Computed values

At the r2SCAN+rVV10 level, a substrate-free ZrO2 film 5 cation layers thick, cut parallel to the (112) plane of the tetragonal P42/nmc crystal (indexed on a 3.6 × 3.6 × 5.2 Å cell, bare, held to its symmetry) (remark: not checked against measurements; keeps its phase only while its symmetry is held) shows a surface stress along the cell's 5.08 Å edge (positive if tensile) of -1.35 N/m, a surface stress perpendicular to the cell's 5.08 Å edge (positive if tensile) of 5.28 N/m and a magnitude of the shear surface stress along the cell's 5.08 Å edge of 0.02 N/m.